Calculations on the Sc-Au-Al compound ScAuAl in P-62c, No. 190 with r2SCAN meta-GGA yield an ε″ (interband, 3 eV) of 11 and an ε″ (interband, 5 eV) of 6.7.